First-principles data

At the HSE06 level, UAu₂ (Cmmm) (+2% equibiaxial strain in (001)) shows a magnetic moment of 0.0 μB per atom.
According to optB88-vdW+SOC, BaMoSe₃ (P6₃/mmc) has a magnetic moment of 0.3 μB per atom.
At the PBEsol level, Fe2Pd2Ni3 (C2/m) shows a magnetic moment of 1.2 μB per atom.
At the PBEsol level, B2 MnPd (-1% equibiaxial strain in (111)) (remark: not the ground state) shows a magnetic moment of 2.2 μB per atom.
According to HSE12s, V₂Ti₂O₇ (Fd3̄m) has a magnetic moment of 0.4 μB per atom.
According to r²SCAN, MnGaGe (P4/nmm) (↑↓↑↓ spin stacking of (110) planes) has a magnetic moment of 0.0 μB per atom. When MnGaGe (Cu2Sb type, P4/nmm) is measured, the saturation moment per atom is 0.553 μB.
At the AM05+SOC level, CuSiO3 (Pmma) (-2.4% biaxial strain in the (001) plane, other dimensions held) (remark: not the ground state) shows a magnetic moment of 0.2 μB per atom.
At the r²SCAN level, Sc2Fe2Zn (Immm) shows a magnetic moment of 0.6 μB per atom.
According to r²SCAN, iron monoaluminide (Pm3̄m) (+4.5% [001]/[110] shear strain) has a magnetic moment of 0.4 μB per atom.
According to PBEsol+SOC, CoNiCu (P4/nmm) has a magnetic moment of 0.7 μB per atom.
At the PBEsol level, BaLaNiPO6 (Cm) shows a magnetic moment of 0.2 μB per atom.
According to r²SCAN+SOC, CaCrBr₆ (R3̄) has a magnetic moment of 0.3 μB per atom.